Simulation summary

Compound  System  Functional  Remark  Result
a-HfO2/a-SiO2 interface with a nearby oxygen vacancy  0.6 Å into the amorphous HfO2 from interface 2, total charge 0, reaction: the O vacancy + H2 → 2 H on its cations  HISS  one path at one site in one model; not checked against measurements  IS energy referenced to the separated reactants, neutral site and gas-phase H2 0.96 eV; E_TS relative to neutral site + H2(g) 1.51 eV; final-state energy relative to the isolated neutral site and gas-phase H2 -0.91 eV
reaction Rh(acac)3* → Rh(acac)2* + acac* on Al/Rh-terminated RhAl(110)  acac: acetylacetonate  rev-vdW-DF2  this method missed its lab check; the barrier may be far too high, as the path may not begin at the reactant's lowest pose; DFT didn't follow the whole path  activation energy (E_a) relative to the adsorbed reactant state 1.12 eV
reaction Mo(CH2CHCH2)Cp(CO)2* → MoCp(CO)2* + CH2CHCH2* on Mo(110) precovered with 4.6 NH per nm²  1.75 nm² cell  harmonic transition-state theory on r²SCAN+rVV10//rev-vdW-DF2  the same calculation in rev-vdW-DF2 missed its lab check on clean surfaces' barriers; the barrier may be too high, as the path starts above the reactants' lowest state; the saddle has no imaginary mode on a rigid slab; may be too fast, as any rise to the separated fragments isn't counted  log10 of the forward rate constant in s⁻¹ at 200 °C 6.3; log10 of the forward rate constant in s⁻¹ at 300 °C 7.4; log10 of the forward rate constant in s⁻¹ at 400 °C 8.1; log10 of the reactive sticking probability at 300 °C, assuming no blocking by the layer 0.0
inward diffusion of F at the Ir(111) surface  1.7 F atoms/nm², from its most stable site on the surface to that 2.15 to 4.3 Å deep  RPBE + harmonic transition-state theory on rescaled rev-vdW-DF2 geometries and vibrations  not checked against measurements; the saddle leads to a state with a displaced host atom  decadic logarithm of the 200 °C rate coefficient in s⁻¹ -57.7; decadic logarithm of the 300 °C rate coefficient in s⁻¹ -45.5; decadic logarithm of the 400 °C rate coefficient in s⁻¹ -36.9